| compound | symmetry | theory | remark | formation energy from the elements [eV per atom] |
|---|---|---|---|---|
| BaAgSb | P63/mmc | HSE06 | doubtful: it includes the strain energy of another functional's geometry | -0.9 |